Computed values

Ag2Au2Mg3 [C2/m], In_Mg center (next to 2 Ag, 6 Au and 6 Mg), 1 out of 12
functional: DFT (LDA)
density of states within about 0.4 eV of the Fermi level: 0.277 states/eV per atom